DFT results

Crystal; Symmetry; System; Functional; Remark; Result
single Pd atom on free-standing monolayer 1H-MoTe2 with a single Mo vacancy; -; adatom at its binding site; r2SCAN+rVV10; this method missed its lab check; distance from the sheet's mid-plane 2.48 Å
bare m-HfO2(-111) surface; -; "C atom (bonded to 3 H and C; 1.8 Å above the adsorbate-free surface's top heavy atom) of intact adsorbed GaEt3, surface concentration Γ = 0.76 nm⁻²"; HSE06 ΔSCF on r2SCAN+rVV10 geometries; its lab check passed, but had no case like this; core-level C 1s binding energy (from the vacuum level of the adsorbate-free surface, calibrated to one measured line) 289.73 eV
C-doped GaAs (F-43m, 6.25% of As sites substituted, 1.4×10²¹ cm⁻³); -; regularly spaced neutral dopants, constrained to the pristine r2SCAN cell; DFT (r2SCAN); not checked against measurements; change from spin-orbit coupling in the Fermi level's depth in the band (undoped host with as many holes in rigid bands) 0.102 eV
an isolated pair of neutral He and Ru atoms; -; lowest electronic state found, head-on collision, by centre-of-mass energy; scalar-relativistic CCSD(T); not checked against measurements; "distance of closest approach (at 1 eV) 1.700 Å; distance of closest approach (at 3 eV) 1.344 Å; distance of closest approach (at 10 eV) 1.087 Å; distance of closest approach (at 30 eV) 0.862 Å; distance of closest approach (at 100 eV) 0.625 Å; distance of closest approach (at 300 eV) 0.4414 Å"
low-cristobalite SiO2(101) (single-silanol coverage: 4.9 nm⁻²); -; "band of the skeletal bend at C bonded to Mo and O (mixed with the skeletal bend at Mo bonded to five C and O; the 3rd highest in wavenumber of 4 such; one mode per cell) at the reacting site after the step Mo(CO)6 → Mo(CO)5* + CO, A_cell = 1.6 nm²"; rev-vdW-DF2; "such values missed their lab check in r2SCAN+rVV10; the product may have lower forms"; harmonic wavenumber 462 cm-1
ruthenium; No. 194; slip by 1/3[1-100] on (0001), normal strain of +3% across the plane (positive = tensile), σ_⊥ held at the resulting value and its work included; RPBE on r2SCAN geometries; not checked against measurements; "unstable stacking fault energy (relaxed only along the normal) 683 mJ/m²; fault energy after the whole slip (relaxed only along the normal) 433 mJ/m²"
am-InGaZnO4; -; "O atom (of a hydroxyl; neighbours Ga at 1.96 Å (which has 5 O), Zn at 2.12 Å (4 O), In at 2.40 Å (5 O); H at 0.996 Å; 1.0 Å from the defect) at interstitial H (charge +1; as a hydroxyl; nearest metals Ga at 2.5 Å, Zn at 2.6 Å, Zn at 2.7 Å, In at 2.7 Å and Zn at 3.1 Å)"; LAK ΔSCF on r2SCAN geometries; "a learned potential made the glass; without the cell's charged background, about 0.2 eV higher per unit of positive charge"; core-level O 1s binding-energy shift (relative to its element's mean in the defect-free film) 1.56 eV
rhodium; No. 225; free-standing 1.75 nm thick (110) film, 13 ML thick; RPBE on rescaled r2SCAN geometries; functionals differ widely on its moments; largest atomic magnetic moment 0.00 μB
Si-terminated NiSi2(111) with one Ni atom 3.8 Å below the surface replaced by C; -; C moves off-site on relaxation; rev-vdW-DF2; a whole plane shifted sideways, so it may depend on the slab's size; "height of C above the clean surface's top atoms -3.50 Å; displacement of C from the lattice site 1.27 Å; distance from C to the nearest Si 1.84 Å; Bader charge of C -2.41 e; largest displacement of a host atom 0.74 Å"
Cu2 cluster on H-terminated Si(110) (one H per top Si atom); -; best structure from the search, no reaction with the substrate; r2SCAN+rVV10; "this method missed its lab check; rests on an intact structure that is metastable against reacting with the surface"; "binding energy per atom against isolated adatoms (positive if bound) 0.26 eV; energy to detach one atom as an isolated adatom 0.52 eV; energy per atom relative to the bulk metal 2.09 eV; binding energy per atom against free atoms (positive if bound) 2.05 eV"
NO adsorbed on TiN(111), with a full layer of O in the places of the next N; -; coverage 1.08 per nm², intact; r2SCAN+rVV10; "not checked against measurements; an idealized termination; a bond of the surface opens"; adsorption energy (negative if bound) -1.04 eV
interstitial O at the asymmetric 52.2° grain boundary (3 -4 0)/(2 -11 10) (Σ75) in fcc Cu; -; site ranked 87 of 96 from the most stable by a learned potential, 1.04 solute atoms per nm²; PBEsol + Landauer transport; the same calculation in r2SCAN missed its lab check on pure metals' clean boundaries; "specific resistance added to the clean boundary's 0.111 fΩ m²; specific resistance 0.306 fΩ m²; mean electron reflection probability 26.4 %; Landauer conductance per area 0.8606 ×10¹⁵ S/m²"
C6H6 adlayer on the Mo(110) surface; -; lateral cell area: 1.12 nm²; optB88-vdW//rev-vdW-DF2; not checked against measurements; "mean adsorption energy per adsorbate (negative if bound) (0.9 per nm²) -2.33 eV; mean adsorption energy per adsorbate (negative if bound) (1.8 per nm²) -2.30 eV; mean adsorption energy per adsorbate (negative if bound) (2.7 per nm²) -1.93 eV"
diamond (carbon); -; boron diffusing interstitially, path: the lowest for long-range travel, charge +1; DFT (r2SCAN); "a rival form or path lies close; this method missed its lab check"; "migration barrier at a hydrostatic volume change of -1.5% 0.718 eV; migration barrier at a hydrostatic volume change of +1.5% 0.830 eV; migration barrier at -2% biaxial strain in the (001) plane in the most favourable orientation 1.017 eV; migration barrier at +2% biaxial strain in the (001) plane in the most favourable orientation 0.916 eV; migration barrier at -1% strain under uniaxial stress along [110] in the most favourable orientation 0.718 eV; migration barrier at +1% strain under uniaxial stress along [110] in the most favourable orientation 0.757 eV"
bare MgO(100) surface; -; "C atom (bonded to 3 H and N; one of 8 alike) of intact adsorbed Ti(NMe2)4, surface concentration Γ = 0.71 nm⁻²"; HSE06 ΔSCF on r2SCAN+rVV10 geometries; not checked against measurements; core-level C 1s binding-energy shift (relative to C bonded to 3 H and N in gaseous Ti(NMe2)4) -0.67 eV
dissociative electron attachment to gas-phase RuF3(NH2) producing RuF3⁻ and NH2; -; -; PBE0-D3(BJ)//ωB97X-D3(BJ); "not checked against measurements; a ground state's spin is unsure"; thermochemical threshold energy at 0 K -0.30 eV
zb-Al0.75Sc0.25N:Ge with Ge on 18.8% of cation sites and compensating cation vacancies on 6.25%; -; fully relaxed, single Al24Sc12Ge9N48 SQS; r2SCAN+rVV10; -; "effective coordination number of Al 3.9; mean bond length of Al 1.896 Å; effective coordination number of Sc 3.9; mean bond length of Sc 2.082 Å; effective coordination number of Ge 3.9; mean bond length of Ge 1.872 Å"
bixbyite In2O3; Ia-3; N on O's site next to Si on In's site, charge +1, spin 1/2, on the In site with 6 O at a mean 2.19 Å, about C1 symmetry, nucleus: O with 1 Si at 1.68 Å and 2 In at 2.47 to 2.48 Å, 2.74 Å from the atom with the most spin; hybrid DFT (HSE06); this charge is never the stable one; "isotropic ¹⁷O hyperfine coupling a -9.01 MHz; axial ¹⁷O hyperfine coupling b (A∥ = a + 2b) -6.74 MHz; quadrupole coupling eQVzz/h of ¹⁷O -4.67 MHz; field-gradient asymmetry η 0.34; net spin on the atom (in its Voronoi cell) 0.036 electrons; net s spin on the atom (in its PAW sphere) 0.001 electrons"
(111)-cut slab of cubic ZrO2 (P-43m) with 5 cationic layers and vacuum on both sides; -; both faces clean, not allowed to lower its symmetry; one-shot HSE06 on r2SCAN+rVV10 orbitals and geometries; "not checked against measurements; keeps its phase only while its symmetry is held; the k-mesh can miss a band edge"; "ionisation energy (face with the higher vacuum level) 7.79 eV; ionisation energy (face with the lower vacuum level) 7.72 eV; electron affinity (face with the higher vacuum level) 2.42 eV; electron affinity (face with the lower vacuum level) 2.34 eV; calculated band gap (counting any surface states) 5.4 eV"
the gas-phase reaction SiBr(CH3)3 → C2H6 + SiBrCH3; -; -; ωB97M(2)//PBE0-D3(BJ); not checked against measurements; reaction enthalpy at 298 K 243.9 kJ/mol
reaction Zn(C2H5)(acac)* → Zn(acac)* + C2H5* on Ir(111); -; acac: acetylacetonate; harmonic transition-state theory on RPBE//rev-vdW-DF2; -; "log10 of the forward rate constant in s⁻¹ (200 °C) 13.0; log10 of the forward rate constant in s⁻¹ (300 °C) 13.1; log10 of the forward rate constant in s⁻¹ (400 °C) 13.1; log10 of the backward rate constant in s⁻¹ (300 °C, per site at unit coverages) 10.1; log10 of the reaction probability per collision from the gas (300 °C) -7.4"
gas-phase dissociation PH(OMe)⁺ → PH⁺ + OCH3; -; -; ωB97M-V//ωB97X-D3(BJ); not checked against measurements; dissociation energy at 0 K 5.56 eV
gas-phase dissociative ionization e⁻ + SiH(OEt)2 → Si(OEt)2⁺ + H + 2 e⁻; -; -; B2GP-PLYP-D3(BJ)//ωB97X-D3(BJ); not checked against measurements; thermochemical threshold energy at 0 K 9.91 eV
interstitial H near the a-Al2O3/a-SiO2 interface; -; 0.3 Å from interface 2 in a-SiO2, bonded to 1 O for q = +1 and to 1 Al for q = -1; HISS; "one site in one model; the same calculation in HSE06 missed its lab check"; transition level above valence band of amorphous Al2O3 (+1/-1) 4.67 eV